Calculated properties

* Hf2ZrTa3N6 (space group P3m1), S dopant on a N site (site 6 of 6), 1 in 24: r2SCAN+rVV10 density of states within about 0.4 eV of the Fermi level 0.285 states/eV per atom
* TaNbC (space group P2/m), Cl substituting for C (next to 2 Nb and 4 Ta), under +1% of biaxial strain in the (001) plane ({10-10} on the underlying hexagonal axes), 25% Cl: r2SCAN density of states within about 0.4 eV of the Fermi level 0.466 states/eV per atom